Computed values

copper manganese gallium sulfide CuMnGaS₃ in #1, neutral copper on the sulfur site (Cu_{S}) (next to 2 Cu, 1 Ga and 1 Mn), 36-site supercell / DD-RSH-CAM / computed energy gap between occupied and unoccupied states: 0.746 eV / net spin magnetization integrated over the cell: 1 μB / largest local magnetic moment (spin contribution): 4.451 μB
Sb6Se2Te7 in P1, Sn substituting for Sb (site 6 of 6), 1 in 12 / r2SCAN+D3(BJ) / computed energy gap between occupied and unoccupied states: 0.000 eV
vanadium molybdenum fluoride VMoF₆ in #148 / PBEsol / computed energy gap between occupied and unoccupied states: 0.000 eV
ordered Sn₀.₅Ge₀.₅ in #187 / MS2 / computed energy gap between occupied and unoccupied states: 0.000 eV
La₃Mn₂Sb₃O₁₄ in #166 / optPBE-vdW / computed energy gap between occupied and unoccupied states: 0.187 eV
rubidium scandium chromium oxide RbScCr₂O₈ in #12, oxygen-site fluorine (F_{O}) (site 1 of 3), sublattice concentration 1/24 / PBE0 / computed energy gap between occupied and unoccupied states: 3.383 eV / net spin magnetization integrated over the cell: 1 μB / largest local magnetic moment (spin contribution): 0.803 μB
BaTeSe2 in C2/c, neutral Te-on-Se antisite, 32-atom cell / WC / computed energy gap between occupied and unoccupied states: 0.038 eV
Y₈CGe₃Te₄ in #166 / HSE06 / computed energy gap between occupied and unoccupied states: 0.000 eV
In₆AlPAs₆ in #44, arsenic-site sulfur (S_{As}) (site 3 of 3), sublattice concentration 1/12 / vdW-DF3-opt2 / computed energy gap between occupied and unoccupied states: 0.000 eV
scandium nickel bromide Sc₇NiBr₁₂ in #148 / HSE06 / computed energy gap between occupied and unoccupied states: 1.106 eV / largest local magnetic moment (spin contribution): 0.546 μB
gallium aluminum antimonide Ga₅Al₂Sb₇ in #1, neutral vacancy on the antimony sublattice (V_{Sb}) (site 3 of 4), 28-site supercell / r2SCAN / computed energy gap between occupied and unoccupied states: 0.000 eV
In₅AlP₄Sb₂ in #1 / PBEsol+D3 / computed energy gap between occupied and unoccupied states: 0.143 eV
indium aluminum nitride In₂AlN₃ in #186, aluminum-site gallium (Ga_{Al}), sublattice concentration 1/8 / vdW-DF2 / computed energy gap between occupied and unoccupied states: 0.160 eV
orthorhombic iron disilicide, iron-site bromine (Br_{Fe}) (site 1 of 2), Br doping level: 12.5% / r2SCAN+rVV10 / computed energy gap between occupied and unoccupied states: 0.000 eV
Zn₇S₂Te₅ in #160, neutral vacancy on the zinc sublattice (V_{Zn}) (site 3 of 7), 42-site supercell / r2SCAN / computed energy gap between occupied and unoccupied states: 0.000 eV
Hf₄S₂Se₅Te in #6, selenium-site bromine (Br_{Se}) (site 5 of 5), sublattice concentration 1/10 / rVV10 / computed energy gap between occupied and unoccupied states: 0.000 eV